First-principles data

MgPt7 (Fm-3m) by r2SCAN -> ρ 18.95 g/cm3, energy above the lowest-energy combination of other phases -18 meV atom⁻¹, atomisation energy per atom 5.51 eV per atom, density of states at the Fermi level 1.14 per eV per atom
Hg3In2Se3S3 (R3) by r2SCAN+rVV10 -> ρ 6.33 g/cm3, energy above the lowest-energy combination of other phases 64 meV atom⁻¹, atomisation energy per atom 2.67 eV per atom